{"compound": "VCo₂B₄", "space_group": "#71", "method": "r2SCAN meta-GGA", "calculated density [g/cm3]": 6.55, "formation energy with respect to competing phases [meV per atom]": -4, "E_coh [eV/atom]": 6.07, "D(EF) [per eV per atom]": 0.30}
{"compound": "Zr₂V₃Ru", "space_group": "#194", "method": "r2SCAN meta-GGA", "calculated density [g/cm3]": 7.33, "formation energy with respect to competing phases [meV per atom]": 12, "E_coh [eV/atom]": 5.54, "D(EF) [per eV per atom]": 0.73}